Compound  Space group  System  Method  Remark  Result  measured
Hf2TiSiO8  I-4m2  +3.6% shear strain between [110] and [001]  LAK  -  directionally averaged hole effective mass (harmonic mean) 4.446 m_0; strain energy per atom 2.831 meV atom⁻¹; shear stress component 2.074 GPa  -
CdZn2Te3  C2221  -  GGA-PBE  -  directionally averaged hole effective mass (harmonic mean) 0.164 m_0  -
PbZnS2  P3m1  -  GGA-PBE  -  directionally averaged hole effective mass (harmonic mean) 0.623 m_0  -
LiSbS3  R3c  -  GGA-PBE  -  directionally averaged hole effective mass (harmonic mean) 0.820 m_0; Hill shear modulus 25.02 GPa; E_Hill 63.11 GPa; elastic tensor component C11 75.36 GPa; elastic tensor component C12 25.76 GPa  -
ilmenite NiTiO3  R-3  +2.4% uniaxial strain along [1-100]  GGA-PBE  doubtful  directionally averaged hole effective mass (harmonic mean) 1.774 m_0  -
Ge5SiN8  I-4  -  LDA  doubtful  directionally averaged hole effective mass (harmonic mean) 1.416 m_0  -
wurtzite AlP  -  (11-20) plane strained biaxially by -1.2%  LDA  -  directionally averaged hole effective mass (harmonic mean) 0.456 m_0; strain energy per atom 3.242 meV atom⁻¹; average in-plane stress (tensile positive) -2.104 GPa  -
BiSbS3  C2  -  WC  -  directionally averaged hole effective mass (harmonic mean) 0.534 m_0  -
TiO2(B)  C2/m  -1% uniaxial strain along [010]  GGA-PBE  doubtful  directionally averaged hole effective mass (harmonic mean) 3.836 m_0  unstrained TiO2 (anatase, I41/amd): hole mass 0.8 m_e
Na3SI  Pm-3m  -  PBE+D3(BJ)  -  directionally averaged hole effective mass (harmonic mean) 0.930 m_0  -
Mo2STe3  Imm2  +1% biaxial strain in the (010) plane  rev-vdW-DF2  -  directionally averaged hole effective mass (harmonic mean) 1.430 m_0; strain energy per atom 2.339 meV atom⁻¹; average in-plane stress (tensile positive) 1.650 GPa  -
ordered Sn0.25Si0.75C  Amm2  under uniaxial strain of -0.8% in the [100] direction  GFN1-xTB (tight binding)  -  directionally averaged hole effective mass (harmonic mean) 0.877 m_0; strain energy per atom 0.843 meV atom⁻¹; uniaxial stress σ (positive in tension) -2.886 GPa  -
Li2SrGeS4  I-42m  -  GGA-PBE  -  directionally averaged hole effective mass (harmonic mean) 0.751 m_0  -
ordered In0.5Al0.25Ga0.25S0.25Se0.75  P3m1  -  PBE+D3(BJ)  -  directionally averaged hole effective mass (harmonic mean) 0.248 m_0  -
Li7TaO6  R3  +0.5% biaxial strain in the (0001) plane  r²SCAN  -  directionally averaged hole effective mass (harmonic mean) 1.208 m_0  -
SrPbTi2O6  P4/mmm  +2% biaxial strain in the (001) plane  r²SCAN  doubtful  directionally averaged hole effective mass (harmonic mean) 1.694 m_0  -
ordered PbHf0.5Ti0.5O3  R3m  -  GGA-PBE  -  directionally averaged hole effective mass (harmonic mean) 0.648 m_0  -
BaSrTi2O6  Fm-3m  +1.5% uniaxial strain along [111], other dimensions held  GGA-PBEsol  doubtful  directionally averaged hole effective mass (harmonic mean) 1.143 m_0  -
Ca3SiSe  Imma  (001) plane strained biaxially by -2%  r²SCAN  -  directionally averaged hole effective mass (harmonic mean) 0.659 m_0; strain energy per atom 3.538 meV atom⁻¹; average in-plane stress (tensile positive) -0.944 GPa  -
CuAlCl4  Cmmm  -  LDA  doubtful  directionally averaged hole effective mass (harmonic mean) 1.719 m_0  -
Ba3Sn2TiO9  P4/mmm  +0.8% biaxial strain in the (100) plane  GGA-PBEsol  doubtful  directionally averaged hole effective mass (harmonic mean) 1.765 m_0  -
Hf2TiVO8  Cm  -2.25% uniaxial strain along [001], other dimensions held  GGA-PBEsol  doubtful  directionally averaged hole effective mass (harmonic mean) 5.518 m_0  -
Sc5In2N7  C2/m  -  GGA-PBEsol  -  directionally averaged hole effective mass (harmonic mean) 0.514 m_0  -
Ce2BaSnO6  R3  -  GGA-PBEsol  doubtful  directionally averaged hole effective mass (harmonic mean) 1.679 m_0  -